First-principles data

| compound | space group | case | method | μ(Ni) far from the fault [μ_B] |
|---|---|---|---|---|
| IrAl | Pm3̄m, cubic | nickel on an iridium site at an antiphase domain boundary lying on (110), 1/2[11̄1] translation, with the structure then moved off ideal parallel to the fault plane | r2SCAN | 0.53 |